Calculated properties

Formula, Case, Theory, Remark, Result
"polar orthorhombic (Pca2_1) HfO2, Ce on 12.5% of cation sites, dopants filling adjacent cation planes in turn, planes normal to the polar phase's c axis", "stress-free, Hf28Ce4O64 cell, lowest unconstrained path found for polarization reversal in 32 formula units", DFT (PBEsol), not checked against measurements, ferroelectric switching energy barrier 42.5 meV per formula unit
breaking of the Si-N bond by F⁻(aq) in silicon nitride modeled as the cluster Si(NH2)2F-NHSiH3, "4 further explicit waters, etchant at 1 mol/L, associative path", PBE0-D3(BJ)/SMD//B3LYP-D4, "this method missed its lab check; probably overstates the barrier, as another protonated group would leave first; ωB97M-V's Si-N barriers are far below those from measured etch rates", "overall free-energy barrier ΔG‡ (25 °C, largest climb from the reactants or any earlier minimum) 81.2 kJ mol⁻¹; lg(k/s⁻¹) per bond from Eyring theory at 25 °C and c(etchant) = 1 mol/L -1.4"
w-GaN:Gd with Gd at 33.3% of cation sites, "(0001) film at -1% biaxial strain, one quasi-random Ga32Gd16N48 cell", DFT (r2SCAN), not checked against measurements, "clamped static relative permittivity perpendicular to the c axis 11.91; low-frequency dielectric constant for E ∥ c, clamped cell 14.43"
hydroxylated α-cristobalite SiO2(101) with 4.9 single silanols per nm², "reaction O-H* + Si(nPr)Cl3 → O-Si(nPr)Cl2* + HCl (first ligand exchange), 1.63 nm² cell", rev-vdW-DF2//r2SCAN+rVV10, not checked against measurements, "adsorption energy of the reactant before it reacts (negative values mean binding) -0.54 eV; E(separated products) − E(separated reactants) -0.42 eV; best-site reaction energy including product desorption, from separated reactants to separated products (best of the sites found) -0.56 eV; ΔE_rxn from the separated reactants to the adsorbed products, prior to desorption -0.88 eV; energy cost of desorbing the gaseous product from the surface 0.47 eV"
chlorotrimethylsilane on the clean Ru(0001) surface, "coverage 0.99 per nm², intact", rev-vdW-DF2, "at best metastable, as a reacted form is lower in r2SCAN+rVV10", d_min(Cl_ads-Ru_surf) 2.55 Å
transition state in the aqueous cleavage of the Sn-O bond of Sn(OH)2F-OSn(OH)3 (a cluster model of SnO2) by water, "3 further explicit waters, in pure water, hydrolysis; at this point: Sn-O breaks", ωB97M-V/SMD//B3LYP-D4, -, WBI(Sn–O_leaving) 0.05; IAO net charge q(Sn) of the central atom 2.02 e; partial charge on the leaving oxygen from intrinsic atomic orbital analysis -0.90 e
isolated H⁰–Ar⁰ atom pair, "lowest electronic state found, relative to the separate atoms", scalar-relativistic LDA, not checked against measurements, interatomic potential at 0.05 Å 3727.1 eV; interatomic potential at 0.07 Å 2390.8 eV; interatomic potential at 0.1 Å 1433.2 eV; interatomic potential at 0.125 Å 1013.9 eV; interatomic potential at 0.15 Å 753.4 eV; interatomic potential at 0.2 Å 462.8 eV
gas-phase reaction Zn(C2H5)(acac) → Zn(C2H5) + acac, acac: acetylacetonate, a collision-limit estimate on PBE0-D3(BJ) with Lindemann falloff, not checked against measurements, "log10(k_max / s⁻¹) at 300 °C in 100 Pa N2, with k_max an upper bound on the rate constant -15.4"
Pca2_1 ZrO2 (101) slab in vacuum (6 cation layers), "polar axis c, with 3 H2O taken up on each face and 1 × (H⁺ taken off on the positive face and H⁺ added on the negative face) per 37 Å² cell", one-shot HSE06 on r2SCAN+rVV10 orbitals and geometries, not checked against measurements; sensitive to the arrangement of H; the k-mesh can miss a band edge, "Eea relative to the bulk conduction-band edge (positively polarised face) 1.86 eV; electron affinity χ of the negatively poled surface, referenced to the bulk conduction band minimum 0.61 eV"
gas-phase reaction PdCl2(PMe3)2 → PdCl(PMe3)2 + Cl, -, a collision-limit estimate on r2SCAN-D4//PBE0-D3(BJ), not checked against measurements, upper-limit estimate of log10(k∞ / s⁻¹) at T = 200 °C -22.8; upper-limit estimate of log10(k∞ / s⁻¹) at T = 300 °C -15.7; upper-limit estimate of log10(k∞ / s⁻¹) at T = 400 °C -10.8
melt-quenched amorphous InGaZnO4 (quench rate 270 K/ps), "O atom (bonded to 1 In, 1 Ga and 1 Zn; 3.19 Å from the defect) at interstitial H (charge +1; as a hydroxyl; nearest metals Zn at 2.6 Å, In at 2.6 Å, In at 2.7 Å, Ga at 3.4 Å and Ga at 3.4 Å)", HSE06 on r2SCAN geometries, such values missed their lab check; a learned potential made the glass, C_Q (e²qQ/h) of ¹⁷O 5.18 MHz
Mo(CH3C(O)CC(CH3)O)(acac) adsorbed on Mo(110), acac: acetylacetonate, RPBE//rev-vdW-DF2, the same calculation in rev-vdW-DF2 missed its lab check, formation energy w.r.t. Mo(s) + CH4(g) + H2O(g) + H2(g) 10.82 eV
gas-phase dissociative electron attachment e⁻ + MoCp → Mo⁻ + Cp, -, r2SCAN-D4//ωB97X-D3(BJ), not checked against measurements, thermodynamic energy threshold E_thr at 0 K 1.77 eV
electron-induced heterolytic cleavage ZrO(OH) → Zr(OH)⁺ + O⁻ in the gas phase, -, B2GP-PLYP-D3(BJ)//ωB97X-D3(BJ), not checked against measurements, thermodynamic energy threshold E_thr at 0 K 12.60 eV
AlN (aluminium nitride), "N-on-Al antisite, charge -1, spin 1/2, about Cs symmetry, nucleus: Al with 4 N at 1.87 to 2.06 Å, 3.12 Å from the atom with the most spin, mean of 2 alike", hybrid DFT (HSE06), -, aluminum-27 nuclear quadrupole coupling eQV_zz/h 8.00 MHz; asymmetry of the EFG tensor 0.66; local spin population from Voronoi analysis 0.014 electrons; net s-electron spin within the atom's projector augmented-wave sphere 0.003 electrons; p-orbital spin population in the atom's PAW sphere 0.005 electrons; d-orbital spin population in the atom's PAW sphere 0.002 electrons
"N-doped amorphous Ga-Zn-O (one N_O, Ga:Zn = 1:5)", "at an O site originally bonded to Zn at 1.93 Å, Zn at 1.95 Å, Zn at 1.95 Å, Zn at 2.02 Å, Fermi level at the conduction band minimum, against ½N2 and ½O2", DFT (r2SCAN), "a learned potential made the glass; not checked against measurements, and a related check on crystals missed; a single hole may be bound too weakly; one site in one model", formation energy in charge state 0 4.45 eV